When a two-dimensional crystal of CPbSSi (R3m) (2-layer stack) is calculated with PBEsol+D3, the hole conductivity effective mass (directional harmonic mean) is 0.424 mₑ.

We ran LDA on a two-dimensional crystal of orthorhombic germanium selenide (2-layer stack) and found that its hole conductivity effective mass (directional harmonic mean) is 0.267 mₑ.

When HfS8Sn2Zr (Pm) is calculated with MS2, the hole conductivity effective mass (directional harmonic mean) is 0.773 mₑ.

When Hf2SSe7Sn2 (Cm) is calculated with PBE+D3(BJ), the hole conductivity effective mass (directional harmonic mean) is 0.652 mₑ and the formation energy referenced to the P3m1 phases of HfSnS4 and HfSnSe4 is -8.358 meV/atom.

When BaSrMnSnO6 (P3m1) is calculated with AM05+U, the hole conductivity effective mass (directional harmonic mean) is 2.053 mₑ and the max. atomic spin moment ms is 3.139 μ_B.

We ran r²SCAN on anti-Ruddlesden-Popper Ca4OSb2 and found that its hole conductivity effective mass (directional harmonic mean) is 0.297 mₑ.

We ran mBJ on Bi2CaO6 (Pmn2_1) and found that its hole conductivity effective mass (directional harmonic mean) is 3.457 mₑ.

When a two-dimensional crystal of GeS2Se2Sn (Cm) (1L) is calculated with revPBE+D3(BJ), the hole conductivity effective mass (directional harmonic mean) is 0.321 mₑ.